monoclinic ZrO2 in P21/c, Ta on Zr's site next to interstitial H, in its lowest form at each charge
functional: hybrid DFT (HSE06)
remark: the pair may not be bound; not checked against measurements
trap level Et − Ev (2+/0): 3.74 eV
d(ET − EV)/dp, +2/0 level: -1 meV/GPa
∂(E_CBM − ε(+2/0))/∂P: -2 meV/GPa